Compound & Space group & Case & Method & Remark & Lowest zone-centre optic mode frequency (negative when imaginary) [cm⁻¹] \\
\hline
orthorhombic AgAl & Pmmn & -1.2% (010) biaxial strain & EAM (force field) & doubtful: it relaxed to a cell whose proportions differ from the given one's by over 8% & 88.07 \\
AgCoO2 & R-3m & +4.5% shear strain between [0001] and [11-20] & PET-OMat-S+D3(BJ) (machine-learned potential) & - & 98.27 \\
Cd2AsBr & P3m1 & - & PBEsol+D3(BJ) & - & 28.80 \\
CuNiP & P-62m & - & SevenNet-l3i5 (machine-learned potential) & doubtful: it relaxed to a cell whose proportions differ from the given one's by over 8% & -78.76 \\
hexagonal WMoS$_4$ & P$\bar{6}$m2 & - & r²SCAN+rVV10 & - & 27.81 \\
TiO2 & P42/mnm & on the lattice of SnO2 & PBE & - & -332.9 \\
L12 Au3Ni & Pm-3m & at 8 GPa & PBE & - & 93.75 \\
orthorhombic Pt$_2$AgZn & Pmmm & - & PBEsol & - & 76.09 \\
monoclinic Sc$_4$Ga$_3$BN$_8$ & Pm & - & PET-OMat-S (machine-learned potential) & - & -531.7 \\
cubic MgPdZn$_2$ & Fm$\bar{3}$m & - & PBEsol & - & 136.5 \\
WMoTe$_4$ & - & two-dimensional crystal, isotropic in-plane strain of -1% & Stillinger-Weber (force field) & - & 88.01 \\
monoclinic Ge$_3$Si & C2/m & uniaxially strained by +3% along [001], zero transverse strain & r²SCAN & - & 68.56 \\
Na3As-type Li$_3$P & - & +3% (0001) biaxial strain & PBEsol & - & 119.2 \\
monoclinic TiPtS$_4$ & P2/m & - & PET-OMAD-S+D3(BJ) (machine-learned potential) & - & -170.3 \\
orthorhombic Ca$_2$Si & Pnma & - & SevenNet-0+D3(BJ) (machine-learned potential) & - & 79.38 \\
Ge7Si & Amm2 & +6.75% shear strain between [001] and [100] & Tersoff (force field) & - & 104.7 \\
orthorhombic GeC$_2$O$_6$ & C222 & - & MACE-MPA-0 (machine-learned potential) & - & -340.7 \\
tetragonal La$_2$RuAlO$_6$ & P4/mmm & - & PBE & - & -188.1 \\
2H-ZnSe & - & - & Stillinger-Weber (force field) & - & 77.07 \\
MgTe3 & P-421m & -2% biaxial strain in the (001) plane & PET-MAD-S 1.6 (machine-learned potential) & - & 19.83 \\
fluorite-type PtGa$_2$ & Fm$\bar{3}$m & - & PET-OMAD-S (machine-learned potential) & - & 169.4 \\
tetragonal ZrSi$_4$C$_5$ & I$\bar{4}$ & - & PET-MAD-S 1.6 (machine-learned potential) & - & 239.6 \\
C14 SrMg$_2$ & - & constrained to the BaMg$_2$ lattice & MACE-MPA-0 (machine-learned potential) & - & 53.85 \\
tetragonal K$_2$PtBr$_4$ & P4/mmm & - & PET-OMat-S (machine-learned potential) & - & 39.63 \\
trigonal TaCrMoC$_3$ & P3m1 & - & MACE-MPA-0 (machine-learned potential) & - & -39.31 \\
monoclinic MoReC$_2$Te$_2$ & P2/m & - & PBE & - & -365.7 \\
monoclinic Sc$_2$In$_2$YAlN$_6$ & Cm & - & PET-OMat-S (machine-learned potential) & - & 76.41 \\
Al2B2As3P & P-6m2 & - & PBE+D3(BJ) & - & -349.6 \\
orthorhombic Ti$_2$N$_2$Se & Cmc2$_1$ & - & SevenNet-l3i5+D3(BJ) (machine-learned potential) & - & 39.16 \\
wurtzite GaP & P6$_3$mc & +2% (10$\bar{1}$0) biaxial strain & GFN1-xTB (tight binding) & - & 73.92 \\
trigonal MgCdSTe & P3m1 & +1% (0001) biaxial strain & PBE+D3(BJ) & - & 39.08 \\
orthorhombic PdTiSi$_2$ & Pmn2$_1$ & - & MACE-MPA-0 (machine-learned potential) & - & 86.65 \\